First-principles data

Q: What does r²SCAN give for ZrPtZn [P-62m]?
A: The near-Fermi-level density of states (DOS, window half-width ≈ 0.4 eV) is 0.602 states/eV per atom, the Voigt–Reuss–Hill shear modulus is 52.44 GPa, the Hill-averaged Young's modulus is 141.8 GPa, the C11 is 236.5 GPa, the C12 is 128.5 GPa and the C13 is 136.4 GPa.

Task: estimate the LDA result for WMoCu2Al8 [P312, trigonal].
Answer: near-Fermi-level density of states (DOS, window half-width ≈ 0.4 eV) 0.575 states/eV per atom

Task: estimate the HSE06 result for a neutral Ti vacancy (site 3 of 3) in Zr5Ti3N8 [P2/m] (32-atom cell).
Answer: near-Fermi-level density of states (DOS, window half-width ≈ 0.4 eV) 0.263 states/eV per atom

Task: estimate the MVS result for Cu2AlTeSe2 [Cmc2_1, orthorhombic].
Answer: near-Fermi-level density of states (DOS, window half-width ≈ 0.4 eV) 0.561 states/eV per atom

Task: estimate the HSE06 result for Y2IrPd3Ga4 [P-4m2, tetragonal].
Answer: near-Fermi-level density of states (DOS, window half-width ≈ 0.4 eV) 0.432 states/eV per atom

Task: estimate the PBEsol result for a Co-for-Ru substitution (Co_Ru) (site 2 of 4) in Ru7Ni3 [P-6m2, hexagonal] (dopant: Co, 14.3%).
Answer: near-Fermi-level density of states (DOS, window half-width ≈ 0.4 eV) 1.234 states/eV per atom, spin polarization P close to the Fermi level -11.30 %, net spin magnetisation per cell 1.771 μB and largest atomic spin magnetic moment 0.994 μB

Q: What does vdW-DF2 give for W2V2S5Se3 [P3m1, trigonal]?
A: The near-Fermi-level density of states (DOS, window half-width ≈ 0.4 eV) is 0.225 states/eV per atom, the spin polarization P close to the Fermi level is -45.34 % and the largest atomic spin magnetic moment is 1.068 μB.

Task: estimate the HISS result for a Ta-for-Hf substitution (Ta_Hf) in MgHfZrPd [P4mm, tetragonal] (1 of 8 replaced).
Answer: near-Fermi-level density of states (DOS, window half-width ≈ 0.4 eV) 0.423 states/eV per atom

Task: estimate the HLE17 result for a Zn-for-In substitution (Zn_In) (site 1 of 3) in RhIn6 [P4/mmm, tetragonal] (dopant: Zn, 8.33%).
Answer: near-Fermi-level density of states (DOS, window half-width ≈ 0.4 eV) 0.395 states/eV per atom

Q: What does r²SCAN+rVV10 give for neutral Mn on the Co site (Mn_Co) in MnCoB2 [Pmc2_1, orthorhombic] (32 atoms per supercell)?
A: The near-Fermi-level density of states (DOS, window half-width ≈ 0.4 eV) is 0.444 states/eV per atom, the spin polarization P close to the Fermi level is -39.01 %, the net spin magnetisation per cell is 20.56 μB and the largest atomic spin magnetic moment is 2.345 μB.

Q: What does optB86b-vdW give for a vanadium-for-Ti substitution (site 1 of 4) in Ti4ZnAl11 [P4mm, tetragonal] (dopant: V, 25%)?
A: The near-Fermi-level density of states (DOS, window half-width ≈ 0.4 eV) is 0.407 states/eV per atom.

Task: estimate the BEEF-vdW result for a Ta-for-La substitution (Ta_La) in T′-phase lanthanum cuprate (1 of 10 replaced).
Answer: near-Fermi-level density of states (DOS, window half-width ≈ 0.4 eV) 0.095 states/eV per atom

Q: What does GAM give for NaHf3O6 [Cm, monoclinic]?
A: The near-Fermi-level density of states (DOS, window half-width ≈ 0.4 eV) is 0.328 states/eV per atom.

Task: estimate the TM result for Fe6NiPtN2 [Fm-3m, cubic].
Answer: near-Fermi-level density of states (DOS, window half-width ≈ 0.4 eV) 0.831 states/eV per atom, spin polarization P close to the Fermi level -64.89 %, largest atomic spin magnetic moment 2.518 μB and excess enthalpy over a mechanical mixture of Pm-3m Fe3PtN and Pm-3m Fe3NiN 4.002 meV per atom

Task: estimate the LDA result for a La-for-Sc substitution (La_Sc) (14-fold site) in Sc3VRu4 [P4/mmm, tetragonal] (1 of 12 replaced).
Answer: near-Fermi-level density of states (DOS, window half-width ≈ 0.4 eV) 0.633 states/eV per atom

Task: estimate the PBEsol result for A15 Nb3Pb.
Answer: near-Fermi-level density of states (DOS, window half-width ≈ 0.4 eV) 1.178 states/eV per atom and frequency of the highest optical mode at Γ in the computed cell 188.5 cm-1

Task: estimate the BEEF-vdW result for BaGa2Ge2 [P-3m1, trigonal].
Answer: near-Fermi-level density of states (DOS, window half-width ≈ 0.4 eV) 0.257 states/eV per atom

Q: What does SG4 give for ZrAuZn2 [Cmcm, orthorhombic]?
A: The near-Fermi-level density of states (DOS, window half-width ≈ 0.4 eV) is 0.471 states/eV per atom.

Q: What does r²SCAN+SOC give for an In-for-Pd substitution (In_Pd) in SrRhPdP2 [I-4m2, tetragonal] (1 of 5 replaced)?
A: The near-Fermi-level density of states (DOS, window half-width ≈ 0.4 eV) is 0.501 states/eV per atom.

Task: estimate the r²SCAN result for a Cr-for-Ir substitution (Cr_Ir) in D019 MoIr3 (1 of 18 replaced).
Answer: near-Fermi-level density of states (DOS, window half-width ≈ 0.4 eV) 0.548 states/eV per atom

Task: estimate the r²SCAN result for a neutral Sb-site vacancy (V_Sb) in Ca4Au3Sb [I4/mmm, tetragonal] (32 atoms per supercell).
Answer: near-Fermi-level density of states (DOS, window half-width ≈ 0.4 eV) 0.471 states/eV per atom

Task: estimate the HSEsol result for a neutral P-site vacancy (V_P) in SrRuP [P4/nmm, tetragonal] (24 atoms per supercell).
Answer: near-Fermi-level density of states (DOS, window half-width ≈ 0.4 eV) 0.451 states/eV per atom

Task: estimate the optB88-vdW result for Ta2Te3 [P2_1/m, monoclinic].
Answer: near-Fermi-level density of states (DOS, window half-width ≈ 0.4 eV) 0.391 states/eV per atom

Task: estimate the LDA result for a neutral Ru vacancy in Ta2W2Ru [I4/mmm] (25-atom cell).
Answer: near-Fermi-level density of states (DOS, window half-width ≈ 0.4 eV) 0.595 states/eV per atom